r²SCAN run on rhombohedral Na3Y3IrO8 [R-3m] finished: spacing between the uppermost valence band and the next one of like spin = 0.02 eV
r²SCAN run on triclinic Sr7Ca2Al3O12F3 [P1] finished: formation energy relative to the convex hull = 11 meV/atom, cohesive energy (E_coh) = 5.75 eV per atom, calculated density = 4.61 g/cc
r²SCAN run on orthorhombic HgV2O6 [Pbca] finished: electron effective mass for density of states calculations = 7.0 m_0, electron effective density of states (Nc) at 300 K = 4.6e+20 per cm³, energy separation to the next conduction band = 0.00 eV, effective hole mass = 1.7 m_0, effective hole mass for density of states calculations = 1.7 m_0, NV (300 K) = 5.7e+19 per cm³
HSE run on monoclinic RhSbSe4 [C2/m] finished: calculated energy gap = 0.63 eV
r²SCAN run on orthorhombic La2Y3 [Pnma] finished: net magnetization = 0.00 μB/atom
r2SCAN+rVV10 run on tetragonal Au5Sb4 [I4/m] finished: electric field gradient (EFG) Vzz at antimony nuclei = -16.4 ×10²¹ V/m², EFG asymmetry parameter η at the Sb site = 0.42, unsigned quadrupole coupling constant (QCC) of Sb = 215 MHz, highest NQR transition frequency for Sb = 62.5 MHz
r2SCAN+U run on RbFeSbF6 [P1] finished: atomic volume = 17.0 A^3/atom
r²SCAN run on tetragonal AlTaO4 [I41/a] finished: dNN(Al–O) = 1.78 Å, dNN(Ta–O) = 2.00 Å